First-principles data

formula	space group	case	functional	result
LiLa2AuO2Se2	#115	-	HISS+SOC	calculated band gap 2.44 eV
ordered Al0.5Ga1.5O3	#8	-	DFT-r2SCAN	bulk modulus 187 GPa
CdSiPAs	#24	lattice parameters set to MgSiPAs values	DFT-HSE06	calculated smallest direct gap 1.686 eV
RbNaO	R-3m	-	DFT-r2SCAN	energy of formation -1.21 eV per atom